Crystal & Symmetry & Case & Functional & Formation energy from the elements [eV per atom] \\
\hline
Ta2NaSe & P4/nmm, no. 129 & spin-unpolarized & r²SCAN & -0.4 \\
La2PdSiO6 & P21/c & - & r²SCAN & -2.9 \\
Ta3FeO6F6 & P-1, no. 2 & - & r²SCAN & -3.1 \\
Sn3O2(TeO3) & Cmc21 & - & r2SCAN+rVV10 & -1.2 \\
NiLa2Ba2As4 & Fd-3m, no. 227 & - & r²SCAN & -1.3 \\
Ti2BaTe4 & P2/m, no. 10 & - & optB88-vdW & -1.0 \\
PtPdMg2 & I4/mmm, no. 139 & - & revTPSS & -0.7 \\
Ca2Fe2TaN5 & C2/m & - & r²SCAN & -0.9 \\
GaIr4Fe3 & P42/mmc, no. 131 & - & r²SCAN & -0.3 \\
CoW2MgP4 & P63/mmc, no. 194 & - & r2SCAN+rVV10 & -0.5 \\
Ga3CrTi4 & I4/mcm, no. 140 & - & r²SCAN & -0.5 \\
GaSc3O4 & P4/mmm, no. 123 & - & r²SCAN & -2.9 \\
WC-type CrC & - & - & r²SCAN & 0.1 \\
Re2CsN5 & P321, no. 150 & - & HSEsol & 0.1 \\
ZrNbO4 & C2/m & - & r²SCAN & -3.2 \\
SnZrGe & I41/amd, no. 141 & - & r²SCAN & -0.5 \\
PtSiO4 & P21/c, no. 14 & - & r²SCAN & -1.7 \\
In2NiO5 & P-1, no. 2 & - & r2SCAN+U & -1.4 \\
Au2ZrAsP & Pmmn, no. 59 & - & r2SCAN+rVV10 & -0.6 \\
TaC2O6 & P1, no. 1 & - & r2SCAN+rVV10 & -1.9 \\
In2SiS5 & C2/m, no. 12 & - & r2SCAN+rVV10 & -0.8 \\
SnIn2Ti & Cmce, no. 64 & - & r²SCAN & 0.0 \\
InV3 & Pm-3n, no. 223 & - & r²SCAN & 0.0 \\
VCrAgSe4 & P4122, no. 91 & - & r2SCAN+rVV10 & -0.7 \\